DFT results

ZnO (zinc oxide), V_{O}-V_{Zn}, charge +2, spin 1, about Cs symmetry, nucleus: Zn with 4 O at 1.90 to 2.00 Å, 4.69 Å from the atom with the most spin / hybrid DFT (HSE06) / C_Q(⁶⁷Zn): -14.9 MHz / nuclear quadrupole coupling asymmetry η: 0.05 / local spin population from Voronoi analysis: 0.001 electrons / l = 0 projected spin population in the atom's PAW sphere: -0.001 electrons / d-orbital spin population in the atom's PAW sphere: 0.002 electrons